Computed values

CaSnO3 (Cmcm), -1% uniaxial strain along [100] / DFT-PBEsol / energy difference ΔE with respect to the unstrained lattice 1.246 meV/atom / σ$_{uniaxial}$ (tensile > 0) -3.308 GPa
monoclinic Ca$_{2}$LaNbO$_{6}$ (C2/m) / DFT-PBEsol / lowest zone-center optical phonon frequency (negative if imaginary) -55.40 cm-1 / direction-averaged optical dielectric constant 4.750 / direction-averaged n(0) 2.179